Computed values

Calculations on the substitutional-interstitial Ti-C pair (Ti on the Rh site) in Rh in Fm-3m (cell with 108 lattice sites, defect–defect distance 3.36 Å, 3 bridging host atoms, C 6-fold coordinated to Rh) with r2SCAN meta-GGA yield a change in relaxation volume upon pair formation of -0.2 Å^3, a largest displacement among the host lattice atoms of 0.10 Å, a QTAIM atomic charge q(Ti) of 1.53 e, a nearest Ti–Rh separation of 2.65 Å, a distance of the titanium atom from its nominal lattice position of 0.05 Å and a QTAIM atomic charge q(C) of -0.56 e.

Calculations on Sc(Ge) in Ge4Se3S in P-1 (ordered alloy, Wyckoff site 2i with 1 S and 2 Se neighbors at an average distance of 2.53 Å, chemical potentials of the pure elements) with HSE06 hybrid DFT (remark: a hybrid suits this metal reservoir poorly; not checked against measurements) yield a ΔH_f (E_F = E_VBM + E_g/2) of -2.95 eV, a thermodynamically stable charge state at E_F = E_VBM + E_g/2 of 1 e, a formation energy at the VBM for charge state +1 of -3.68 eV and a formation energy at the VBM for charge state 0 of -2.44 eV.

Calculations on Ga(C2H5)3 + CH3SH → Ga(C2H5)2(CH3S) + C2H6 (gas-phase protonolysis) with transition-state theory with Eckart tunneling on ωB97M-V//ωB97X-D3(BJ) (remark: this method missed its lab check on rates) yield a log10(k_∞/cm³ molecule⁻¹ s⁻¹) at 100 °C of -20.5, a log10(k_∞/cm³ molecule⁻¹ s⁻¹) at 200 °C of -19.4, a log10(k_∞/cm³ molecule⁻¹ s⁻¹) at 300 °C of -18.6 and a log10(k_∞/cm³ molecule⁻¹ s⁻¹) at 400 °C of -18.0.

Calculations on an O atom (bonded to 2 Ga and 1 Zn at 1.87 to 1.92 Å) in amorphous ternary oxide containing gallium and zinc in a mole ratio of 1 to 1 (defect-free, melt-quenched sample 7) with LAK on r2SCAN geometries (remark: such values missed their lab check; a learned potential made the glass) yield an electric quadrupole coupling constant C_Q of the O-17 nucleus of 4.24 MHz.

With r2SCAN+rVV10, we obtain for the band of the antisymmetric Ti-N stretch of N bonded to Hf and five Ti (one mode per cell) at the reacting site after the step HfCl4 → HfCl3* + Cl* on pristine TiN(100) (cell covering 1.2 square nanometres) (remark: not checked against measurements; the product may have lower forms) an infrared intensity per cell for polarization perpendicular to the surface of 0.0 km/mol.

With r2SCAN meta-GGA, we obtain for an extra Be atom in amorphous Hf41Si11N48 (relaxed from the largest voids, mean over sites) (remark: a learned potential made the glass) a magnetic moment of Be at rest (not at a saddle point) of 0 μB and a nearest-neighbour distance from Be at its equilibrium position of 1.62 Å.

Calculations on a polar orthorhombic Hf0.5Zr0.5O2(111) thin film (space group Pca2_1) with iridium (111) top and bottom electrodes shorted together (6 cation planes thick, ordered alloy, fcc Ir strained to fit the film, abrupt single-domain model, polarization counted from cubic fluorite, with 1/2 O removed and 1/2 N added for each outermost cation at its top interface, polarized away from the top interface) with RPBE on r2SCAN+rVV10 geometries (remark: not checked against measurements) yield a Φ_n(top interface) − Φ_n(stoichiometric top interface) of -0.14 eV.

Calculations on H at an interstitial site in amorphous In-Ga-Zn oxide (In:Ga:Zn = 10:1:1 at. ratio) (structure 7, 177 atoms per cell, E_F = E_C, μ = ½E(H2)) with HISS (remark: a learned potential made the glass; not checked against measurements) yield a formation energy of the most favorable site in the +1 charge state of -1.53 eV.

With r2SCAN meta-GGA, we obtain for an O atom (bonded to 4 Zn; 2.68 Å from the defect) at an O vacancy holding one H (charge +1; as H on metal; the missing O was bonded to 1 In and 3 Zn; nearest metals Zn at 1.7 Å, In at 1.9 Å, Zn at 2.2 Å, Zn at 2.7 Å and In at 3.3 Å) in amorphous ternary oxide containing indium and zinc in a mole ratio of 1 to 2 (remark: not checked against measurements; a learned potential made the glass; without the cell's charged background, about 0.2 eV higher per unit of positive charge; with the core hole its sign may differ) an initial-state O 1s core-level shift (CLS) from the mean O binding energy in the defect-free film of 0.18 eV and an initial-state oxygen 1s core-electron binding energy minus that of the same atom without the defect of -0.01 eV.

Calculations on interstitial H near the interface of SiO2 with Al0.25Ga0.75N of either polarity (3.6 Å into amorphous SiO2 from interface 2, N face (000-1) of Al0.25Ga0.75N against SiO2, bonded to 1 O at charge +1 and to 1 Ga at charge -1) with TASK (remark: one site in one model; shallow levels aren't counted; includes a wider rearrangement of the stack) yield a stable charge state at the VBM of Al0.25Ga0.75N of 1 e and a q (E_F at Al0.25Ga0.75N CBM) of -1 e.

Calculations on Pd(In) in InP (M_tot = 2 μ_B at q = -1, M_tot = 1 μ_B at q = -2) with DD-r2SCAN (remark: the spin is unsure) yield a mass-weighted lattice relaxation ΔQ between the -1 and -2 charge states of 2.88 amu^½ Å and a maximum displacement of any atom between the q = -1 and q = -2 geometries of 0.10 Å.

Calculations on the Si-O bond-breaking step in wet etching of SiO2 (modeled by the Si(OH)2F-OSi(OH)3 cluster) by liquid water (microsolvated by 6 additional waters, in pure water, associative channel) with ωB97M-V/SMD//B3LYP-D4 (remark: this method missed its lab check) yield a reactant complex (RC) electronic energy relative to infinitely separated reactants of -75.3 kJ mol⁻¹, a ΔE‡_el (separated reactants → TS1, Si-O bond formation) of -46.7 kJ mol⁻¹, a relative electronic energy of the first intermediate (adduct, separated reactants = 0) of -59.7 kJ mol⁻¹, an electronic energy of the second transition state (hydrogen transfer) with respect to the isolated reactants of -33.7 kJ mol⁻¹, an electronic energy of the addition intermediate Int2 relative to the separated-reactant asymptote of -49.9 kJ mol⁻¹ and a third-step (H transfer) transition-state electronic energy relative to the reactants at infinite separation of -32.4 kJ mol⁻¹.